[PBE0-D3(BJ)/SMD//B3LYP-D4] cleavage of the Ge-Ge linkage in the Ge cluster model GeH(GeH3)2-GeH3 by aqueous HF together with H3O⁺, 3 explicit H2O added, c(etchant) = 1 mol/L, etchant parts already associated, dissociative (remark: this method missed its lab check; no saddle was found, so a constrained structure stands in for it): free energy of the Ge–F bond-forming/H-transfer transition state TS2 at 25 °C relative to the reactants at infinite separation = 137.0 kJ/mol
[LC-ωPBE-D3(BJ)/SMD//B3LYP-D4] rupture of the Si–N linkage upon OH⁻ attack on Si(NH2)3–NH2 (a molecular model of silicon nitride) in aqueous media, associative pathway, 4 additional explicit waters, etchant concentration 1 mol/L (remark: this method missed its lab check; in ωB97M-V/SMD it lies below a neighboring minimum, so is no barrier from that side): G(TS2) − G(separated reactants) for H transfer at 25 °C = 37.7 kJ/mol
[ωB97M-V/C-PCM//B3LYP-D4] the aqueous cleavage of the Ge-Si bond of Ge(SiH3)2(OH)-SiH3 (a cluster model of SiGe) by NH2O⁻, 3 further explicit waters, etchant at 1 mol/L, associative path (remark: this method missed its lab check; no saddle was found, so a constrained structure stands in for it): ΔG‡(TS2) with respect to the separated reactants for Ge–Si bond scission at 25 °C = 75.6 kJ/mol
[PBE0-D3(BJ)/SMD//B3LYP-D4] acidic hydrolysis of Si(CH2CH2CF3)(CH3)2-OSiH3 at the Si-O bond by H3O⁺ in water (cluster model of a silylated oxide or low-k film), associative pathway, 3 additional explicit waters, etchant concentration 1 mol/L (remark: this method missed its lab check; in ωB97M-V/SMD it lies below a neighboring minimum, so is no barrier from that side; probably too high, as the hydronium must stay beside the bond): ΔG‡(TS2) with respect to the separated reactants for Si–O bond scission at 25 °C = 98.9 kJ/mol